Computed values

MACE-MPA-0 (machine-learned potential) predicts that cubic Cs1 H6 K1 Rb1 Sc1 in F-43m, cubic has a bulk modulus of 18 GPa. MACE-MPA-0+D3(BJ) (machine-learned potential) predicts that rhombohedral Ga2 In2 S3 Te1 in R3m, rhombohedral (remark: doubtful: the cell is unstable against strain in DFT) has a bulk modulus of 29 GPa. MACE-MPA-0 (machine-learned potential) gives monoclinic Ge1 Li4 S6 Si1 in Cm, monoclinic a bulk modulus of 33 GPa. PET-MAD-S 1.6 (machine-learned potential) predicts that trigonal C1 N2 Zr3 in P-3m1, trigonal has a bulk modulus of 215 GPa. PET-OMAD-S (machine-learned potential) gives monoclinic Bi1 Pd3 Sb1 Se2 in C2/m, monoclinic a bulk modulus of 73 GPa. GGA-PBE predicts that tetragonal Nb1 Ru2 Ta1 in P4/mmm, tetragonal has a bulk modulus of 235 GPa. GGA-PBE gives SrAgSeF in P4/nmm a bulk modulus of 52 GPa. rigid-ion Morse (force field) predicts that rhombohedral Mg1 O12 Si2 Sn2 Zn3 in R3, rhombohedral has a bulk modulus of 157 GPa. GGA-PBEsol gives monoclinic Mo3 Nb2 in C2/m, monoclinic a bulk modulus of 242 GPa. MACE-MPA-0 (machine-learned potential) gives monoclinic Ge4 Mg1 O12 Zn3 in C2, monoclinic a bulk modulus of 65 GPa. PET-OMat-S (machine-learned potential) predicts that orthorhombic Al2 As3 Ga2 Sb1 in Cmm2, orthorhombic has a bulk modulus of 57 GPa. PET-OMat-S (machine-learned potential) gives Fe6CoPtPd2Ni2 in Cm a bulk modulus of 154 GPa. MACE-MPA-0 (machine-learned potential) predicts that rhombohedral Cd2 Hg1 Mg2 Te5 in R3m, rhombohedral has a bulk modulus of 33 GPa. MACE-MPA-0 (machine-learned potential) predicts that hexagonal Bi2 Li3 Na3 in P-6m2, hexagonal has a bulk modulus of 22 GPa. Tersoff (force field) gives tetragonal Ge3 Si1 in P-4m2, tetragonal a bulk modulus of 81 GPa. GGA-PBEsol predicts that Ga2AlPAs2 in P3m1 has a bulk modulus of 75 GPa.